Ag-Al compound AgAl (space group P3m1, trigonal); MGGAC; N(E) within ~0.4 eV of EF 0.270 states/eV per atom
UBC (space group Cmcm, orthorhombic), neutral hydrogen in an interstitial position, 24-atom supercell; r²SCAN; N(E) within ~0.4 eV of EF 1.124 states/eV per atom
Ti-Ta-Nb-Co compound TiTaNb2Co8 (space group P-4m2, tetragonal); MS0; N(E) within ~0.4 eV of EF 0.860 states/eV per atom; DOS spin polarization near EF 35.87 %
Ca2ScRh7P3 (calcium scandium rhodium phosphide) (space group I-4m2, tetragonal), neutral calcium vacancy, 26-atom supercell; r²SCAN; N(E) within ~0.4 eV of EF 0.620 states/eV per atom
Ti-Pd-Bi compound TiPd6Bi (space group P4/mmm, tetragonal), neutral titanium-on-bismuth antisite, 32-atom supercell; WC; N(E) within ~0.4 eV of EF 0.491 states/eV per atom
Ag4CuIn (space group P3m1), neutral Ag vacancy (site 4 of 4), 24-atom cell; r²SCAN; N(E) within ~0.4 eV of EF 0.278 states/eV per atom
Cu-Ga-Al compound Cu8GaAl2 (space group P-1, triclinic), nickel-on-copper substitution (site 3 of 4), 1/24 substitution; GGA-PBEsol; N(E) within ~0.4 eV of EF 0.273 states/eV per atom
Ca-Cu-In compound CaCuIn (space group P31m, trigonal), neutral copper vacancy (next to 3 Ca and 6 In), 27-atom supercell; r²SCAN; N(E) within ~0.4 eV of EF 0.526 states/eV per atom
MnPdP (manganese palladium phosphide) (space group P31m, trigonal), neutral phosphorus vacancy (9-fold site), 27-atom supercell; GGA-PBEsol; N(E) within ~0.4 eV of EF 0.688 states/eV per atom; DOS spin polarization near EF -26.04 %; M_tot per cell 21.65 Bohr magnetons; highest spin moment of any atom 2.459 Bohr magnetons
UFe3B2 (space group P6/mmm); DFT-LDA; N(E) within ~0.4 eV of EF 0.888 states/eV per atom
VB (space group P21/m); GGA-PBEsol (remark: doubtful: it relaxed to a cell whose proportions differ from the given one's by over 8%); N(E) within ~0.4 eV of EF 0.324 states/eV per atom
SnPt3Se8 (tin platinum selenide) (space group P-3m1, trigonal), neutral selenium vacancy (site 1 of 4), 36-atom supercell; r2SCAN+D3(BJ); N(E) within ~0.4 eV of EF 0.213 states/eV per atom
TaVGe (tantalum vanadium germanide) (space group P-62m, hexagonal); mBEEF; N(E) within ~0.4 eV of EF 0.381 states/eV per atom; DOS spin polarization near EF -25.94 %; highest spin moment of any atom 1.427 Bohr magnetons
HfZr2Ru3Co3Al3 (space group Imm2, orthorhombic); GGA-PBEsol; N(E) within ~0.4 eV of EF 0.276 states/eV per atom; polycrystalline shear modulus in the Voigt-Reuss-Hill approximation 101.0 GPa; Young's modulus (Voigt–Reuss–Hill average) 259.0 GPa; highest phonon frequency at q = 0 for the cell used in the calculation 330.6 1/cm; energy relative to the composition-weighted average of HfRuCoAl and ZrRuCoAl in their F-43m forms 0.244 meV atom⁻¹; VRH Poisson's ratio 0.282
Nb4AlC2As (space group P-6m2, hexagonal), neutral niobium vacancy (site 1 of 2), 32-atom supercell; r²SCAN; N(E) within ~0.4 eV of EF 0.362 states/eV per atom
Nb2C (niobium carbide) (space group Pnma, orthorhombic); HSE; N(E) within ~0.4 eV of EF 0.217 states/eV per atom; polycrystalline shear modulus in the Voigt-Reuss-Hill approximation 141.6 GPa; Young's modulus (Voigt–Reuss–Hill average) 357.7 GPa; VRH Poisson's ratio 0.264; polycrystalline longitudinal elastic wave velocity vl 7.464 km s⁻¹; polycrystalline transverse sound velocity 4.230 km s⁻¹